First-principles data

| crystal | space group | system | theory | result |
|---|---|---|---|---|
| Cr3NiAl2C | Fd-3m | - | DFT-PBE | largest on-site spin moment 1.130 μ_B |
| MnSe | No. 36 | -2% uniaxial deformation along [010] | DFT-PBEsol | largest on-site spin moment 3.907 μ_B; strain energy per atom 0.931 meV atom⁻¹; tension-positive uniaxial stress -0.533 GPa |